Computed values

| formula | space group | method | result |
|---|---|---|---|
| YPdCd4 | F-43m | DFT-PBEsol | density of states within about 0.2 eV of the Fermi level 0.662 states/eV per atom; Drude plasma energy (mean over directions) 3.511 eV; resistivity times mean free path, ρλ (mean over directions) 16.07 10⁻¹⁶ Ω m² |
| RuPtP | F$\bar{4}$3m | HSE12 | density of states within about 0.2 eV of the Fermi level 0.240 states/eV per atom; mean Fermi velocity 11.78 10⁵ m/s |